reaction AlH3(N(CH3)3)* → AlH2(N(CH3)3)* + H* on Al-terminated θ-CuAl2(001) precovered with 1.1 acac per nm², 1.83 nm² cell, acac: acetylacetonate; rev-vdW-DF2 (remark: this method missed its lab check on clean surfaces' barriers; the clean surface's cell may differ in width); energy of the transition state less that on the clean surface, both relative to the gas: 0.01 eV
β-Ga<sub>2</sub>O<sub>3</sub>, point defect Sn<sub>Ga</sub>, 1×10²⁰ defects per cm³ on octahedral gallium sites, each of charge +1, ignoring scattering by free electrons and holes, mean over crystal directions; PBEsol (partly with r²SCAN force constants) + T-matrix and Boltzmann transport (remark: the same calculation in r2SCAN missed its lab check on dopants that give free carriers); lattice thermal conductivity at 300 K (with only the defect's mass change): 16.2 W/(m K)
the gas-phase dissociative electron attachment e⁻ + ZnEt(iBu) → ZnEt + iBu⁻; PBE0-D3(BJ)//ωB97X-D3(BJ) (remark: not checked against measurements); thermochemical threshold energy at 0 K: 2.85 eV
amorphous Al2O3 with 7.2 OH per nm², Si atom (bonded to 3 Cl and Si, and to O of the surface) of intact adsorbed Si2Cl6, coverage 0.90 per nm²; HSE06 ΔSCF on r²SCAN+rVV10 geometries (remark: its lab check passed, but had no case like this; one small patch, and a learned potential made the glass; the surface is metastable, as it has a lower form; a bond of the surface opens); core-level Si 2p3/2 binding energy (from the vacuum level of the adsorbate-free surface, calibrated to one measured line): 108.03 eV